Calculated properties

According to r2SCAN meta-GGA, P at the Σ19 (331)[1-10] symmetric tilt grain boundary in fcc Cu (one solute atom per 1.11 nm²) (remark: this method missed its lab check) has a segregation energy from a substitutional site in bulk Cu (negative if bound) (most stable site) of -0.53 eV.